N on O's site in amorphous InGaZnO4 (cooled at 3 K/ps), at an O site originally bonded to Zn at 1.96 Å, Ga at 2.02 Å, In at 2.19 Å, In at 2.26 Å by HSE06 (relaxed in HSE06) (remark: a learned potential made the glass; not checked against measurements, and a related check on crystals missed; the RPA puts such levels lower in energy; one site in one model) → E_c − ε(+/−) 0.97 eV